Calculated properties

Q: What does HSE06 hybrid DFT give for substitutional Si on the N site (SiN) in GaN (charge 0, spin 1/2, about C1 symmetry, nucleus: Ga with 3 N at 1.91 to 1.93 Å and 1 Si at 2.31 Å, 2.31 Å from the atom with the most spin) (remark: the isotropic part lacks core polarization)?
A: The A_iso(⁶⁹Ga) is 206 MHz and the ⁶⁹Ga anisotropic hyperfine parameter b (A∥ = a + 2b) is 68.2 MHz.